Simulation summary

Calculations on P4132 Ta3Al2C(100) on Fm-3m LiCl(100) with r²SCAN+rVV10 yield a smallest cross-interface atomic separation of 2.15 Å and an interface dipole (ID) of 1.25 eV.

With r²SCAN+rVV10, we obtain for orthorhombic Sr2PdO3(001) covered by cubic NaBr(110), lattice match 2 a separation work of 0.411 J m-2, a smallest cross-interface atomic separation of 2.35 Å and an interface dipole (ID) of 0.891 eV.